Q: What does DFT (r2SCAN) give for MgSc4Al6O16 (P2/c)?
A: The calculated density is 3.43 g cm⁻³, the energy above the convex hull of competing phases is 47 meV atom⁻¹ and the cohesive energy E_c is 6.59 eV atom⁻¹.

Q: What does hybrid DFT (HSE06) give for Hf3Pt2CuInSn2 (P3m1)?
A: The calculated E_g (direct) is 1.40 eV and the calculated E_gap with SO coupling is 0.65 eV.

Q: What does hybrid DFT (HSE06) give for ordered Mg0.375Cd0.375Zn0.25S (R3m)?
A: The calculated E_g (direct) is 3.02 eV and the calculated E_gap with SO coupling is 3.00 eV.

Q: What does harmonic phonons (r²SCAN, with PBEsol+U's Born charges) give for Sr2MnTiO6 (P4/mmm)?
A: The lowest zone-centre optical mode frequency calculated with r2SCAN (negative if imaginary) is 111 cm-1, the r2SCAN maximum zone-center phonon frequency without the nonanalytic correction is 788 cm-1, the ω_min at cell-doubling q-points (r2SCAN, negative if imaginary) is 59 cm-1, the phonon ω_min (r2SCAN, negative if imaginary, else 0) is 0 cm-1, the max. phonon freq. (r2SCAN) is 837 cm-1 and the centre of gravity of the r²SCAN vibrational density of states is 332 cm-1.